First-principles data

A thin film exposing the (100) face of sodium aluminum silicide (NaAlSi) (approximately 8 Å thick, with Zn on the outermost Al sites) was studied in r²SCAN+D3(BJ) (remark: doubtful), where its DOS near EF (about ±0.2 eV) equals 0.618 states/eV per atom.
Within PBE, a CGeSi₂(100) slab (space group #31) (d_slab = 6.8 Å) is found to have a theoretical minimum direct energy gap of 0.802 eV.